Computed values

SiH2Cl2 adsorbed on Ni/Si-terminated NiSi(111) precovered with 0.6 iPr-dad per nm², 1.54 nm² cell, iPr-dad: 1,4-diisopropyl-1,4-diazabutadiene by RPBE//rev-vdW-DF2 (remark: the same calculation in rev-vdW-DF2 missed its lab check on clean surfaces; the clean surface's cell may differ in width) -> E_ads − E_ads(clean surface), positive if weaker -0.09 eV